With r2SCAN with semicore states, we obtain for an O atom (bonded to 3 In at 2.06 to 2.13 Å) in amorphous In2O3 (defect-free, quenched sample 6) (remark: such values missed their lab check; a learned potential made the glass) an oxygen-17 quadrupolar coupling C_Q of 3.28 MHz.
Calculations on an O atom (bonded to 4 In; 2.99 Å from the defect) at interstitial H (charge -1; as H on metal; nearest metals In at 1.9 Å, In at 2.0 Å, In at 2.9 Å, Zn at 3.1 Å and Zn at 3.4 Å) in amorphous indium zinc oxide with an atomic In:Zn ratio of 5:1 with r2SCAN (remark: such values missed their lab check; a learned potential made the glass; usually not the lowest form at this charge) yield an oxygen-17 quadrupolar coupling C_Q of -2.20 MHz and a quadrupolar asymmetry of 0.64.
Calculations on the band of the Hf-O stretch of O bonded to three Hf and Mo (mixed with the Mo-O stretch of O bonded to three Hf and Mo; one mode per cell) at the reacting site after the step MoCl5 → MoCl4* + Cl* on bare monoclinic HfO2(-111) (1.3 nm² cell) with rev-vdW-DF2 (remark: such values missed their lab check in r2SCAN+rVV10; the product may have lower forms; less sure, as it couples to atoms that were held) yield an ω_harm of 503 1/cm.
With transition-state theory on r2SCAN+rVV10, we obtain for the reaction Ge-Se + CH3OH → Ge-OCH3 + H-Se of one molecule with one Ge-Se bond in amorphous GeSe network (at one 2.58 Å bond picked as typical, with the attacked Ge bonded to 2 Se and 1 Ge, and the leaving Se to 3 Ge at angles of 92° and 93° to the bond) (remark: not checked against measurements; a learned potential made the glass; other bonds change too; no tunnelling or back reaction) a log10(A/s⁻¹) at 25 °C (ZPE term included in A) of 14.3, a log10 of the reaction rate constant k in s⁻¹ at 400 °C, starting from the molecular precursor state beside the bond of -1.6, a log10(A/s⁻¹) at 400 °C (ZPE term included in A) of 12.9, a log10 of the reaction rate constant k in s⁻¹ at 900 °C, starting from the molecular precursor state beside the bond of 4.2 and a log10(A/s⁻¹) at 900 °C (ZPE term included in A) of 12.5.
Calculations on interstitial N next to a vacancy of Al in Al3Sc (space group Pm-3m) with PBEsol + defect scattering theory (remark: not checked against measurements) yield a dρ_0/dc (c → 0) of 20.0 μΩ cm per at.%.
Calculations on the Sr_Ga defect in monoclinic Ga2O3 (charge 0, spin 1/2, on the Ga site with 6 O at a mean 2.00 Å, about C1 symmetry, nucleus: O with 2 Ga at 1.90 to 2.09 Å and 1 Sr at 2.39 Å, with the most spin) with PBEsol on HSE06 geometries (remark: a lower, rearranged state exists) yield an isotropic hyperfine interaction with the oxygen-17 nucleus of -51.9 MHz, an axial component of the ¹⁷O hyperfine tensor, (A∥ − A_iso)/2 of -72.4 MHz, a ¹⁷O quadrupolar coupling constant CQ of -6.41 MHz and an atomic spin population (Voronoi partitioning) of 0.485 electrons.
Calculations on a Zn atom (bonded to 4 O; 3.71 Å from the defect) at an O vacancy (charge +2; the missing O was bonded to 1 In and 3 Zn; nearest metals Zn at 2.4 Å, In at 2.4 Å, Zn at 2.5 Å, Zn at 2.7 Å and Zn at 2.9 Å) in amorphous indium zinc oxide with an atomic In:Zn ratio of 1:3 with r2SCAN (remark: such values missed their lab check; a learned potential made the glass) yield a ⁶⁷Zn quadrupolar coupling constant C_Q of 16.7 MHz and a quadrupolar asymmetry of 0.61.
Calculations on Zn substituting for Al at the Σ3 (111)[1-10] symmetric tilt grain boundary in CsCl-type RuAl (3.24 solute atoms per nm²) with PBEsol + Landauer transport (remark: the same calculation in r2SCAN missed its lab check on pure metals' clean boundaries; may not be converged) yield a solute-induced increase in specific grain boundary resistance of -0.1 fΩ m², a RA product of 1.40 fΩ m², a R̄ of 66.0 % and a Landauer conductance per unit cross-sectional area of 0.4711 ×10¹⁵ S/m².
With B3LYP-D4/C-PCM with no outer waters, we obtain for the [Mg(C6H6O7)(H2O)3] species in an aqueous medium (octahedral, singlet, ligand bound by 1 alcohol OH and 2 carboxyl O, protonated at carboxyl O and coordinated alcohol O; ligand, in any protonation state: citrate) a highest harmonic frequency of 3837 1/cm.
With LAK on r2SCAN geometries, we obtain for a Zn atom (bonded to 4 O at 1.92 to 2.00 Å) in amorphous Ga-Zn oxide (Ga:Zn = 1:2) (defect-free, quenched sample 7) (remark: such values missed their lab check; a learned potential made the glass) a ⁶⁷Zn quadrupolar coupling constant C_Q of 27.6 MHz.
Calculations on ligand dissociation Al(acac)(CH3)2* → Al(acac)(CH3)* + CH3* on the Pt(111) surface (acac: acetylacetonate) with RPBE//rev-vdW-DF2 (remark: a bond is so stretched that an adsorbate may be little more than its pieces; the reactant is unbound in this method, so this means little) yield an activation energy from the adsorbed reactant of 0.16 eV.
With DD-r2SCAN, we obtain for the Va_In–Sn_Ga center in InGaZnO4 (space group P2/m, #10) (cations ordered, In site, first shell of 6 O with mean distance 2.19 Å, m_tot = 2 μB at q = 0 and 1 μB at q = -1) (remark: one charge is never the lowest (negative U); the same atoms are lower as another defect) a (0/-) level relative to the valence band maximum of 1.71 eV and a (0/-) level's depth below the conduction band minimum of 2.37 eV.
With HSE06, we obtain for a near-interface Si dangling bond (three N neighbours) with an extra H, Si3N4 on polar-face Al0.25Ga0.75N (Al0.25Ga0.75N(000-1)/a-Si3N4, N face, interface 2, distance 5.1 Å into a-Si3N4) (remark: one site in one model; a lower structure may be missing; not checked against measurements) an energy gain on capture of a neutral H atom from vacuum (Fermi level at the centre of the Al0.25Ga0.75N gap, positive if exothermic) of 4.00 eV and an energy gain on capture of a neutral H atom from vacuum (Fermi level at the Al0.25Ga0.75N conduction-band minimum, positive if exothermic) of 3.45 eV.
With r2SCAN, we obtain for an O atom (bonded to 2 Ga and 1 Zn; 3.28 Å from the defect) at interstitial H (charge -1; as H on metal; nearest metals In at 1.9 Å, In at 2.1 Å, Zn at 2.7 Å, Zn at 2.9 Å and In at 3.1 Å) in amorphous In-Ga-Zn oxide (In:Ga:Zn = 5:1:6) (remark: such values missed their lab check; a learned potential made the glass; usually not the lowest form at this charge) an oxygen-17 quadrupolar coupling C_Q of 5.40 MHz and a quadrupolar asymmetry of 0.66.
With HSE06, we obtain for the W_i defect in GaAs (spin state with total moment 1 μB for defect charge +1 and 0 μB for defect charge 0) a configuration coordinate displacement ΔQ for the +1/0 transition of 2.99 amu^½ Å and a ΔR_max between charge states +1 and 0 of 0.16 angstrom.
With HSE06, we obtain for the Li_In defect in ordered In0.25Al0.75As (space group P-43m, #215) (alloy with ordered site occupancies) (remark: not converged with the cell's size; may be too deep) a zero-phonon line (ZPL) for electron capture at q = -1 of 1.59 eV, a relaxation energy for electron capture in charge state -1 of 0.43 eV, an average phonon energy for electron capture in charge state -1 of 32 meV, a lower bound to the Huang-Rhys S factor for electron capture at a centre in charge state -1 of 13.6, a classical ΔEb for nonradiative electron capture at charge -1 of 0.77 eV and a photoluminescence peak energy for radiative recombination of a conduction-band electron with the defect in charge state -1 of 1.16 eV.
With r2SCAN+rVV10, we obtain for a Si atom (in Cl4Si2; bonded to 2 Cl and Si, and to O of the surface; one of 2 alike) of reacted Si2Cl6 (split into Cl4Si2 (on Cu and O) and 2 × Cl (on Cu)) on Cu2O(111) (clean surface) (coverage 0.81 × 10¹⁴ cm⁻²) (remark: another termination may be more stable; the surface is metastable, as it has a lower form; other products may be lower) a length of the shortest silicon–chlorine bond of 2.03 angstrom, a d_max(Si–Cl) of 2.14 angstrom, a Si–Si bond length of 2.33 angstrom, a Si–O bond length to the surface of 1.61 angstrom and a height above the topmost non-hydrogen atom of the adsorbate-free surface of 1.7 angstrom.
With TASK on r2SCAN geometries, we obtain for MgZnO2 (Pmc21) with Sb replacing 12.5% of the Zn atoms, i.e. 2.6×10²¹ Sb atoms per cm³ (ordered-alloy crystal, periodically repeated neutral dopant, fixed undoped r2SCAN cell, mirror-only (m) site, no spin–orbit coupling) (remark: not checked against measurements; the host is distorted throughout the cell; another form is close in energy, and other methods may prefer it) a computed center of gravity of the minority-spin in-gap impurity band relative to the valence-band maximum of 1.37 eV, a computed bottom of the dopant-induced minority-spin band in the bandgap, referenced to the top of the valence band of 1.10 eV, a computed top of the minority-spin in-gap impurity band relative to the VBM of 1.47 eV, an electron filling of the in-gap impurity band (minority spin) of 100 %, a Sb character of the minority-spin in-gap impurity band of 27 % and a proportion of the impurity-induced minority-spin gap states on the antimony atom's nearest neighbours of 60 %.
With transition-state theory on ωB97M-V//r2SCAN+rVV10, we obtain for the reaction Ge-H* + ZnEt2 → Ge-ZnEt* + C2H6 (ligand exchange on a hydrogen-ended surface) on Ge(111) whose outermost Ge atoms each hold one H (cell cross-section 1.25 nm² parallel to the surface) (remark: not checked against measurements) a log10(rate/s⁻¹) per free site from the gas at 1 Torr, 100 °C of -12.3, a log10(rate/s⁻¹) per free site from the gas at 1 Torr, 200 °C of -9.5, a log10(rate/s⁻¹) per free site from the gas at 1 Torr, 300 °C of -7.6, a log10(rate/s⁻¹) per free site from the gas at 1 Torr, 400 °C of -6.2, a log₁₀ of the first-order rate constant for reaction from the adsorbed state, in s⁻¹, at 100 °C of -5.9 and a log₁₀ of the first-order rate constant for reaction from the adsorbed state, in s⁻¹, at 200 °C of -2.0.
Calculations on the reactant complex of the gas-phase ligand exchange Pt(acac)2 + Al(CH3)2Cl → Pt(acac)Cl + Al(acac)(CH3)2 (singlet; acac: acetylacetonate) with PBE0-D3(BJ)//ωB97X-D3(BJ) (remark: not checked against measurements) yield an enthalpy at 298 K with respect to the infinitely separated reactants of -78.3 kJ/mol.
Calculations on Mg on Hf's site next to W on Hf's site in HfZrO4 (space group Pc) (polar orthorhombic phase, Hf and Zr in alternate (001) planes, charge -2, spin 1, about C1 symmetry, nucleus: Hf with 7 O at 2.05 to 2.25 Å, 3.53 Å from the atom with the most spin) with DD-PBE0 on HSE06 geometries (remark: hardly checked against measurements for such a metal; the isotropic part lacks core polarization) yield an isotropic hyperfine coupling constant of ¹⁷⁷Hf of 4.26 MHz and a ¹⁷⁷Hf anisotropic hyperfine parameter b (A∥ = a + 2b) of 0.28 MHz.
With r2SCAN, we obtain for the O_i–H_i center in zinc blende Si0.5Ge0.5 (ordered alloy, total magnetic moment 0 μB for q = +1 and 1 μB for q = 0, metastable configuration for q = 0) (remark: one charge is never the lowest (negative U); one charge would lose its carrier to a band; depends on the cell's size; this method missed its lab check) a (+/0) level relative to the valence band maximum of 0.79 eV and a (+/0) level's depth below the conduction band minimum of -0.01 eV.
With r2SCAN on HSE06 geometries, we obtain for Mg on Zr's site next to N on O's site in monoclinic ZrO2 (space group P21/c) (charge 0, spin 1/2, on the O site with 3 Zr at a mean 2.09 Å, about C1 symmetry, nucleus: O with 3 Zr at 2.03 to 2.14 Å, 2.67 Å from the atom with the most spin) a ¹⁷O quadrupolar coupling constant CQ of -0.46 MHz and an atomic spin population (Voronoi partitioning) of 0.037 electrons.
Calculations on a Ga atom (neighbours O at 1.81, 1.85, 1.87 and 1.91 Å; nearest metal In at 3.02 Å) in amorphous In-Ga-Zn oxide (In:Ga:Zn = 2:1:1) (defect-free, quenched sample 8) with HSE06 ΔSCF on r2SCAN geometries (remark: not checked against measurements; a learned potential made the glass) yield a Ga 2p chemical shift in binding energy, referenced to the average of all Ga sites in the defect-free film of 0.11 eV.